{"formula": "NaAuF2", "sg": "P6_3/mmc, #194", "case": "at the lattice parameters of NaAgF2", "xc": "r²SCAN", "E_onset (α = 10 μm⁻¹) [eV]": 2.709, "reflectance at 589 nm [%]": 13.24, "real refractive index (589 nm)": 2.131, "optical extinction coefficient at a wavelength of 589 nm": 0.147, "real refractive index (193 nm)": 1.781, "optical extinction coefficient at a wavelength of 193 nm": 0.685}
{"formula": "lithium iodate", "sg": "Pmn2_1, #31", "xc": "HSE", "E_onset (α = 10 μm⁻¹) [eV]": 4.766, "reflectance at 589 nm [%]": 11.26, "real refractive index (589 nm)": 2.010, "optical extinction coefficient at a wavelength of 589 nm": 0.000, "real refractive index (193 nm)": 2.424, "optical extinction coefficient at a wavelength of 193 nm": 1.035, "experiment": "LiIO3 (P63): refractive index = 1.86 (single crystal)"}
{"formula": "KNaLi2Se2", "sg": "P4mm", "xc": "DFT-LDA", "E_onset (α = 10 μm⁻¹) [eV]": 3.177, "reflectance at 589 nm [%]": 18.75, "real refractive index (589 nm)": 2.525, "optical extinction coefficient at a wavelength of 589 nm": 0.067, "real refractive index (193 nm)": 1.755, "optical extinction coefficient at a wavelength of 193 nm": 2.009}
{"formula": "Sr2HfS4", "sg": "I4/mmm", "case": "on the lattice of Ba2HfS4", "xc": "HSE", "E_onset (α = 10 μm⁻¹) [eV]": 3.039, "reflectance at 589 nm [%]": 20.18, "real refractive index (589 nm)": 2.631, "optical extinction coefficient at a wavelength of 589 nm": 0.020, "real refractive index (193 nm)": 2.264, "optical extinction coefficient at a wavelength of 193 nm": 1.214}
{"formula": "SrAg2Se2", "sg": "I4/mmm, #139", "xc": "MS0", "E_onset (α = 10 μm⁻¹) [eV]": 1.970, "reflectance at 589 nm [%]": 33.35, "real refractive index (589 nm)": 3.590, "optical extinction coefficient at a wavelength of 589 nm": 0.691, "real refractive index (193 nm)": 2.193, "optical extinction coefficient at a wavelength of 193 nm": 1.947}
{"formula": "KBC", "sg": "P63/mmc", "xc": "HSEsol", "E_onset (α = 10 μm⁻¹) [eV]": 1.717, "reflectance at 589 nm [%]": 40.06, "real refractive index (589 nm)": 2.945, "optical extinction coefficient at a wavelength of 589 nm": 2.022, "real refractive index (193 nm)": 2.026, "optical extinction coefficient at a wavelength of 193 nm": 0.976}
{"formula": "ScCuO2", "sg": "C2/m, #12", "xc": "AK13", "E_onset (α = 10 μm⁻¹) [eV]": 2.906, "reflectance at 589 nm [%]": 17.75, "real refractive index (589 nm)": 2.456, "optical extinction coefficient at a wavelength of 589 nm": 0.000, "real refractive index (193 nm)": 2.379, "optical extinction coefficient at a wavelength of 193 nm": 1.631}
{"formula": "GeBiO2I", "sg": "I4mm, #107", "xc": "rMGGAC", "E_onset (α = 10 μm⁻¹) [eV]": 3.510, "reflectance at 589 nm [%]": 20.54, "real refractive index (589 nm)": 2.658, "optical extinction coefficient at a wavelength of 589 nm": 0.000, "real refractive index (193 nm)": 1.704, "optical extinction coefficient at a wavelength of 193 nm": 2.000}
{"formula": "Rb2CsIrO6", "sg": "Fm-3m, #225", "xc": "MS0", "E_onset (α = 10 μm⁻¹) [eV]": 1.643, "reflectance at 589 nm [%]": 62.69, "real refractive index (589 nm)": 2.149, "optical extinction coefficient at a wavelength of 589 nm": 3.623, "real refractive index (193 nm)": 2.675, "optical extinction coefficient at a wavelength of 193 nm": 0.229}
{"formula": "CsInF2Cl2", "sg": "P4/mmm, #123", "xc": "PBEsol+D3(BJ)", "E_onset (α = 10 μm⁻¹) [eV]": 5.032, "reflectance at 589 nm [%]": 7.737, "real refractive index (589 nm)": 1.771, "optical extinction coefficient at a wavelength of 589 nm": 0.000, "real refractive index (193 nm)": 1.854, "optical extinction coefficient at a wavelength of 193 nm": 0.369}
{"formula": "alpha-sodium aluminum dioxide", "sg": "R-3m, #166", "xc": "r²SCAN", "E_onset (α = 10 μm⁻¹) [eV]": 6.569, "reflectance at 589 nm [%]": 6.172, "real refractive index (589 nm)": 1.661, "optical extinction coefficient at a wavelength of 589 nm": 0.000, "real refractive index (193 nm)": 1.919, "optical extinction coefficient at a wavelength of 193 nm": 0.133, "experiment": "NaAlO2 (Pna21): refractive index = 1.566 (at 589 nm)"}
{"formula": "Mg5CdO6", "sg": "P-6m2, #187", "case": "at the lattice parameters of Mg5ZnO6", "xc": "GGA-PBEsol", "E_onset (α = 10 μm⁻¹) [eV]": 4.573, "reflectance at 589 nm [%]": 9.993, "real refractive index (589 nm)": 1.915, "optical extinction coefficient at a wavelength of 589 nm": 0.118, "real refractive index (193 nm)": 1.954, "optical extinction coefficient at a wavelength of 193 nm": 0.438}
{"formula": "3R-YCuO2", "xc": "GGA-PBEsol", "E_onset (α = 10 μm⁻¹) [eV]": 2.844, "reflectance at 589 nm [%]": 18.82, "real refractive index (589 nm)": 2.532, "optical extinction coefficient at a wavelength of 589 nm": 0.000, "real refractive index (193 nm)": 1.787, "optical extinction coefficient at a wavelength of 193 nm": 0.734}
{"formula": "LiSrP", "sg": "P63/mmc", "xc": "DD-RSH-CAM", "E_onset (α = 10 μm⁻¹) [eV]": 2.943, "reflectance at 589 nm [%]": 24.97, "real refractive index (589 nm)": 2.998, "optical extinction coefficient at a wavelength of 589 nm": 0.002, "real refractive index (193 nm)": 1.837, "optical extinction coefficient at a wavelength of 193 nm": 1.587}
{"formula": "RbK2CuSe2", "sg": "I4/mmm, #139", "xc": "r²SCAN", "E_onset (α = 10 μm⁻¹) [eV]": 3.424, "reflectance at 589 nm [%]": 11.69, "real refractive index (589 nm)": 2.039, "optical extinction coefficient at a wavelength of 589 nm": 0.011, "real refractive index (193 nm)": 1.564, "optical extinction coefficient at a wavelength of 193 nm": 1.004}
{"formula": "SrMg2Bi2", "sg": "I4/mmm, #139", "xc": "MN15", "E_onset (α = 10 μm⁻¹) [eV]": 2.226, "reflectance at 589 nm [%]": 39.59, "real refractive index (589 nm)": 4.373, "optical extinction coefficient at a wavelength of 589 nm": 0.293, "real refractive index (193 nm)": 0.916, "optical extinction coefficient at a wavelength of 193 nm": 2.279}
{"formula": "SrHgF4", "sg": "P4/mmm, #123", "xc": "HSE", "E_onset (α = 10 μm⁻¹) [eV]": 5.747, "reflectance at 589 nm [%]": 4.559, "real refractive index (589 nm)": 1.543, "optical extinction coefficient at a wavelength of 589 nm": 0.000, "real refractive index (193 nm)": 1.740, "optical extinction coefficient at a wavelength of 193 nm": 0.322}
{"formula": "Ba2AuInO4", "sg": "P4/mmm", "xc": "r²SCAN", "E_onset (α = 10 μm⁻¹) [eV]": 3.674, "reflectance at 589 nm [%]": 15.15, "real refractive index (589 nm)": 2.275, "optical extinction coefficient at a wavelength of 589 nm": 0.000, "real refractive index (193 nm)": 1.889, "optical extinction coefficient at a wavelength of 193 nm": 0.971}
{"formula": "K2TiTeO6", "sg": "Fm-3m", "xc": "mBJ", "E_onset (α = 10 μm⁻¹) [eV]": 3.517, "reflectance at 589 nm [%]": 14.18, "real refractive index (589 nm)": 2.208, "optical extinction coefficient at a wavelength of 589 nm": 0.000, "real refractive index (193 nm)": 1.495, "optical extinction coefficient at a wavelength of 193 nm": 0.716}
{"formula": "BaHfIrAl", "sg": "F-43m", "xc": "r²SCAN", "E_onset (α = 10 μm⁻¹) [eV]": 0.989, "reflectance at 589 nm [%]": 60.79, "real refractive index (589 nm)": 4.680, "optical extinction coefficient at a wavelength of 589 nm": 3.934}
{"formula": "Sr3Lu2O5Te", "sg": "P4/mmm, #123", "case": "at the lattice parameters of Sr3Sc2O5Te", "xc": "GGA-PBEsol", "E_onset (α = 10 μm⁻¹) [eV]": 3.438, "reflectance at 589 nm [%]": 18.38, "real refractive index (589 nm)": 2.501, "optical extinction coefficient at a wavelength of 589 nm": 0.000, "real refractive index (193 nm)": 1.962, "optical extinction coefficient at a wavelength of 193 nm": 1.419}
{"formula": "BiTaO4", "sg": "C2", "xc": "GGA-PBEsol", "E_onset (α = 10 μm⁻¹) [eV]": 3.540, "reflectance at 589 nm [%]": 19.90, "real refractive index (589 nm)": 2.611, "optical extinction coefficient at a wavelength of 589 nm": 0.000, "real refractive index (193 nm)": 1.661, "optical extinction coefficient at a wavelength of 193 nm": 1.758}
{"formula": "Rb2KIrO6", "sg": "Fm-3m, #225", "xc": "evGW0@PBEsol", "E_onset (α = 10 μm⁻¹) [eV]": 3.013, "reflectance at 589 nm [%]": 20.06, "real refractive index (589 nm)": 2.622, "optical extinction coefficient at a wavelength of 589 nm": 0.001, "real refractive index (193 nm)": 1.351, "optical extinction coefficient at a wavelength of 193 nm": 0.000}
{"formula": "MgGe2S2Se", "sg": "I4/mmm, #139", "xc": "r²SCAN", "E_onset (α = 10 μm⁻¹) [eV]": 1.119, "reflectance at 589 nm [%]": 49.91, "real refractive index (589 nm)": 4.621, "optical extinction coefficient at a wavelength of 589 nm": 2.303, "real refractive index (193 nm)": 1.615, "optical extinction coefficient at a wavelength of 193 nm": 1.788}
{"formula": "lead bismuth oxyiodide", "sg": "I4mm, #107", "xc": "r²SCAN", "E_onset (α = 10 μm⁻¹) [eV]": 2.845, "reflectance at 589 nm [%]": 22.59, "real refractive index (589 nm)": 2.812, "optical extinction coefficient at a wavelength of 589 nm": 0.000, "real refractive index (193 nm)": 1.695, "optical extinction coefficient at a wavelength of 193 nm": 1.927}
{"formula": "stannic selenide", "sg": "Fd-3m, #227", "xc": "r²SCAN+D3(BJ)", "E_onset (α = 10 μm⁻¹) [eV]": 2.420, "reflectance at 589 nm [%]": 30.66, "real refractive index (589 nm)": 3.453, "real refractive index (193 nm)": 1.474, "optical extinction coefficient at a wavelength of 193 nm": 2.712, "experiment": "SnSe2 (P-3m1): refractive index = 2.88 (along c)"}
{"formula": "Ca2MgSe3", "sg": "Immm, #71", "xc": "TASK", "E_onset (α = 10 μm⁻¹) [eV]": 4.824, "reflectance at 589 nm [%]": 13.58, "real refractive index (589 nm)": 2.167, "optical extinction coefficient at a wavelength of 589 nm": 0.000, "real refractive index (193 nm)": 2.647, "optical extinction coefficient at a wavelength of 193 nm": 1.291}
{"formula": "LiRhSe2", "sg": "R-3m", "xc": "HSE", "E_onset (α = 10 μm⁻¹) [eV]": 2.047, "reflectance at 589 nm [%]": 43.51, "real refractive index (589 nm)": 4.776, "optical extinction coefficient at a wavelength of 589 nm": 0.673, "real refractive index (193 nm)": 1.999, "optical extinction coefficient at a wavelength of 193 nm": 0.917}
{"formula": "MgSn2S2Se", "sg": "I4/mmm", "xc": "r²SCAN", "E_onset (α = 10 μm⁻¹) [eV]": 1.667, "reflectance at 589 nm [%]": 44.09, "real refractive index (589 nm)": 4.517, "optical extinction coefficient at a wavelength of 589 nm": 1.370, "real refractive index (193 nm)": 1.691, "optical extinction coefficient at a wavelength of 193 nm": 1.878}
{"formula": "Pb6SiO8", "sg": "F-43m, #216", "xc": "r²SCAN", "E_onset (α = 10 μm⁻¹) [eV]": 3.429, "reflectance at 589 nm [%]": 16.43, "real refractive index (589 nm)": 2.363, "optical extinction coefficient at a wavelength of 589 nm": 0.000, "real refractive index (193 nm)": 1.596, "optical extinction coefficient at a wavelength of 193 nm": 1.485}
{"formula": "Bi3O4Br", "sg": "P4/mmm, #123", "xc": "HSE", "E_onset (α = 10 μm⁻¹) [eV]": 4.150, "reflectance at 589 nm [%]": 16.80, "real refractive index (589 nm)": 2.389, "optical extinction coefficient at a wavelength of 589 nm": 0.000, "real refractive index (193 nm)": 2.457, "optical extinction coefficient at a wavelength of 193 nm": 1.259}
{"formula": "LiSrBi", "sg": "P6_3/mmc, #194", "xc": "DD-RSH-CAM", "E_onset (α = 10 μm⁻¹) [eV]": 2.000, "reflectance at 589 nm [%]": 41.35, "real refractive index (589 nm)": 4.501, "optical extinction coefficient at a wavelength of 589 nm": 0.663, "real refractive index (193 nm)": 0.844, "optical extinction coefficient at a wavelength of 193 nm": 1.734}